| formula | symmetry | system | expt. | functional | result |
|---|---|---|---|---|---|
| U3ReO12 | Im-3m | +2.25% biaxial strain in the (110) plane, other dimensions held | - | PBEsol | mean nearest-neighbour distance 1.982 Å; shortest bond length from Re to its first coordination sphere 1.864 Å; maximum distance from Re to its first-shell neighbors 1.934 Å |
| Mg5PrY2 | #139 | - | - | PBEsol | ΔE_f -0.04 eV atom⁻¹ |
| Sn2SeTe | #8 | +1% uniaxial strain along [100] | - | r2SCAN+rVV10 | harmonic mean of the directional hole effective masses 0.175 m_e; strain energy 0.446 meV/atom; uniaxial stress σ (positive in tension) 0.497 GPa |
| tantalum disulfide | #166 | - | TaS2 (phase not stated): formation enthalpy -354 kJ/mol (298.15 K) | r2SCAN+D3(BJ) | ΔE_f -1.24 eV atom⁻¹ |
| PtNi6Cu | P4/mmm | - | - | HSE06 | computed band gap 0.00 eV |
| Sr2PdAg | P4/mmm | - | - | r2SCAN | average DOS within approximately ±0.2 eV of the Fermi level 0.484 states/eV per atom; average Fermi velocity 5.870 10⁵ m/s; structural energy difference relative to the P21/m form 63.32 meV/atom |
| Nb10Pb7 | #162 | -2.4% biaxial strain in the (0001) plane, other dimensions held | - | HISS | average DOS within approximately ±0.4 eV of the Fermi level 0.435 states/eV per atom; strain energy 25.95 meV/atom; half-trace of the in-plane stress tensor (compression negative) -9.037 GPa |
| Pt2FeNi2Si2 | #12 | spins parallel | - | PBEsol | cell parameter a 8.053 Å; unit-cell edge length b 3.701 Å; c-axis lattice parameter 6.068 Å; density 11.95 g/cc; mean nearest-neighbour distance 2.358 Å |